According to mBEEF, MgSiPAs [I2_12_12_1, #24] has a ΔHf of -0.5 eV atom⁻¹.
At the WC level, RuMo2Al [Ama2, #40] (remark: doubtful: it includes the strain energy of another functional's geometry) shows a ΔHf of -0.2 eV atom⁻¹.
According to DFT-HSE06, Cd4S2SeTe [P3m1] has a ΔHf of -0.7 eV atom⁻¹.
According to SevenNet-l3i5 (machine-learned potential), InGaSb2Se2Te4 [Pm] (remark: doubtful: it includes the strain energy of another functional's geometry) has a ΔHf of -0.2 eV atom⁻¹.
At the r2SCAN+rVV10 level, TaNi2 [Fd-3m] shows a ΔHf of -0.2 eV atom⁻¹.
Experiment gives Bi2S3 (Pnma) a formation enthalpy of -143.1 kJ/mol (orthorhombic, 298 K). At the r2SCAN+D3(BJ)-ATM level, bismuthinite (bismuth(III) sulfide) [Pnma, #62] shows a ΔHf of -0.5 eV atom⁻¹.
According to DFT-PBEsol, Na2Sc2S3Te [C2, #5] has a ΔHf of -1.4 eV atom⁻¹.
At the r2SCAN+D4 level, In2Al5Sb7 [I-4m2, #119] (remark: doubtful: it includes the strain energy of another functional's geometry) shows a ΔHf of -0.2 eV atom⁻¹.
At the WC level, La2LuScO6 [P2_1/c, #14] (remark: doubtful: it includes the strain energy of another functional's geometry) shows a ΔHf of -3.8 eV atom⁻¹.
According to DFT-r2SCAN, Ag4Cu4Bi3Sb [P-43m, #215] has a ΔHf of 0.1 eV atom⁻¹.
According to DFT-HSE06, Cs3Au2Cl2Br3 [I4/mmm] has a ΔHf of -1.2 eV atom⁻¹.
According to DFT-HSE06, MnCoNiIn [F-43m, #216] has a ΔHf of -0.3 eV atom⁻¹.
Experiment gives AuSn2 (ε, orthorhombic, Pbca) a formation enthalpy of -42.5 kJ/mol. At the r2SCAN-L level, AuSn2 [R-3m] shows a ΔHf of 0.0 eV atom⁻¹.
At the rev-vdW-DF2 level, LaPt4Al3 [R-3m, #166] (remark: doubtful: it includes the strain energy of another functional's geometry) shows a ΔHf of -1.1 eV atom⁻¹.
At the DFT (LDA) level, TiHfSSe3 [P3m1, #156] (remark: doubtful: it includes the strain energy of another functional's geometry) shows a ΔHf of -1.4 eV atom⁻¹.
At the DFT-r2SCAN level, Ca2ZnO3 [Immm, #71] shows a ΔHf of -2.5 eV atom⁻¹.